Simulation summary

compound; symmetry; case; functional; result
B3O6Y; Ibam; +2.4% (100) biaxial strain; GGA-PBEsol; me* 0.94 m₀
O6PbSc2Zr; Pmn2_1; under uniaxial strain of +4.5% in the [100] direction; HSE; theoretical E_gap 4.45 eV
InGa3N4; P3m1; -2.4% uniaxial strain along [0001]; GGA-PBE; "a 3.323 Å; cell length c 21.15 Å; crystal density 6.242 g cm⁻³; average nearest-neighbour interatomic distance 1.968 Å; minimum first-shell coordination distance d_min of Ga 1.927 Å; maximum first-shell Ga–neighbour separation r_max 2.006 Å"
Co3Fe2Ni3; Pmmm; under uniaxial strain of +2.4% in the [100] direction; DFT-LDA; net magnetization 1.46 μB per atom